With DFT-LDA, we obtain for the (010) surface plane of C2 La2 O1 (C2/c) (6.4 Å thick layer) a density of electronic states g(E) within roughly 0.2 eV on either side of the Fermi level of 0.496 states/eV per atom. Calculations on a slab cut parallel to the (101̄0) plane of In3 Ir2 Sc3 (approximately 13 Å thick, indexed in the ordered unit cell, with Hf on the outermost Sc sites) with DFT (PBEsol) yield a density of electronic states g(E) within roughly 0.2 eV on either side of the Fermi level of 0.742 states/eV per atom. Calculations on Sn2Si3C2Ge3 (I-4m2) with r2SCAN meta-GGA yield a density of electronic states g(E) within roughly 0.2 eV on either side of the Fermi level of 0.097 states/eV per atom. With HSE12s, we obtain for the (001) surface of MgLa2 (Cmcm) (14.3 Å film) (remark: doubtful: the cells may differ in a second way, such as a distortion that only some of them made, so their differences needn't come from the stated change) a density of electronic states g(E) within roughly 0.2 eV on either side of the Fermi level of 0.991 states/eV per atom. Calculations on the (100) surface plane of Fe3 Ni3 Pt1 (I4mm) (3.8 Å thick layer) with HSE06 hybrid DFT yield a density of electronic states g(E) within roughly 0.2 eV on either side of the Fermi level of 0.279 states/eV per atom, a spin polarization near the Fermi level of -14.97 % and a highest spin moment of any atom of 3.547 Bohr magnetons. With r²SCAN+D4, we obtain for NaHg (Cmcm) a density of electronic states g(E) within roughly 0.2 eV on either side of the Fermi level of 0.360 states/eV per atom. With WC, we obtain for Ti3 W1 (Cmcm) a density of electronic states g(E) within roughly 0.2 eV on either side of the Fermi level of 1.556 states/eV per atom. With r²SCAN+SOC, we obtain for Cu1 Ga1 Pt2 (I4/mmm) a density of electronic states g(E) within roughly 0.2 eV on either side of the Fermi level of 0.248 states/eV per atom and a mean Fermi velocity ⟨vF⟩ of 9.473 10⁵ m/s. Calculations on the (100) surface plane of As2 Ca1 Ru2 (I4/mmm) (4.2 Å thick layer) with DFT (PBEsol) yield a density of electronic states g(E) within roughly 0.2 eV on either side of the Fermi level of 1.096 states/eV per atom. With DFT-LDA, we obtain for Al2 Ir1 Rh1 (Fm3̄m) a density of electronic states g(E) within roughly 0.2 eV on either side of the Fermi level of 0.340 states/eV per atom and a mean Fermi velocity ⟨vF⟩ of 4.412 10⁵ m/s. With DFT (PBEsol), we obtain for the (010) surface plane of B4 V3 (Immm) (7.5 Å thick layer) a density of electronic states g(E) within roughly 0.2 eV on either side of the Fermi level of 0.697 states/eV per atom. Calculations on the (001) surface plane of Pb8 Te1 (I4/mmm) (7.5 Å thick layer) with DFT-LDA (remark: doubtful) yield a density of electronic states g(E) within roughly 0.2 eV on either side of the Fermi level of 0.713 states/eV per atom.